Calculated properties

Be7MgGe8As4P12 in P1 was studied in r2SCANh, where its magnetization M equals 0.00 μB per atom.

Th5FeSe4 in C2/m (spin-unpolarized) was studied in r²SCAN, where its volumetric mass density equals 9.66 g cm⁻³, its atomisation energy per atom equals 5.84 eV atom⁻¹ and its density of states at the Fermi level equals 0.748 per eV per atom.

Within r²SCAN, WSc2C2 in C2/c is found to have a heat of formation of -0.57 eV atom⁻¹.

the (31-3) Ni5Ge3 surface in C2/c (spin-unpolarized) was studied in r²SCAN, where its surface energy per unit area equals 1.62 J m⁻².

InCuPt2 in P4/mmm was studied in r²SCAN, where its volumetric mass density equals 15.31 g cm⁻³, its E_hull (compound itself excluded from the hull) equals 9 meV/atom, its atomisation energy per atom equals 4.84 eV atom⁻¹ and its density of states at the Fermi level equals 0.26 per eV per atom.

CaBe8Cd7Sn16P32 in P-4 was studied in r2SCANh, where its heat of formation equals -0.23 eV atom⁻¹.

Within r²SCAN, orthorhombic zinc tin nitride in Pna21 is found to have a volume of 13.5 Å^3/atom.

Within r²SCAN, IrCeGeO in P4/nmm is found to have a heat of formation of -1.97 eV atom⁻¹.

Within r2SCAN+rVV10, SrLi4P2 in R-3m is found to have a heat of formation of -0.96 eV atom⁻¹.

Within r2SCANh, In2K3Te4 in P1 is found to have a volume of 41.5 Å^3/atom.

Within r²SCAN, the (112) Ga8RhY2 surface in P4/mmm is found to have a surface energy per unit area of 1.07 J m⁻².

the (010) CdMg2S3 surface in Fdd2 was studied in band alignment in G0W0 (on r2SCAN's bands), where its G₀W₀ ionization energy (IE) of the lowest-energy facet equals 7.87 eV and its electron affinity from one-shot GW equals 3.57 eV.